We ran DFT (PBEsol) on cubic AlV2Nb in Fm-3m, cubic and found that its largest spin moment on one atom is 1.429 μB.
We ran HLE16 on a lithium-for-aluminum substitution in zinc-blende aluminum antimonide (substituted fraction x = 1/27) and found that its largest spin moment on one atom is 0.168 μB.
We ran HSEsol on an atomically thin sheet of triclinic MnAs2F12 in P-1, triclinic (1 ML) and found that its largest spin moment on one atom is 4.472 μB.
We ran SOGGA on the (10-10) surface of Rb2LiTiCl6 in P-3m1 (12.1 Å film) and found that its largest spin moment on one atom is 0.850 μB.